{"compound": "Pb2NbSnO6", "space_group": "P4/mmm", "system": "at 12 GPa", "method": "rev-vdW-DF2", "atomic volume [Å^3/atom]": 13.2}
{"compound": "TaAl", "space_group": "P4/mmm, no. 123", "system": "+2% strain applied along the [001] axis", "method": "DFT (PBEsol)", "energy difference ΔE with respect to the unstrained lattice [meV/atom]": 3.652, "uniaxial stress (+ tensile, − compressive) [GPa]": 3.905}